Calculated properties

BaBiPO6 [P312] was studied in DFT (r2SCAN) (remark: without LO-TO splitting), where its highest zone-center phonon equals 713 cm⁻¹. Within SevenNet-l3i5+D3(BJ) (machine-learned potential), SrMg2Bi2 [I4/mmm] (+2% biaxial strain in the (001) plane, other dimensions held) (remark: without LO-TO splitting) is found to have a highest zone-center phonon of 210 cm⁻¹.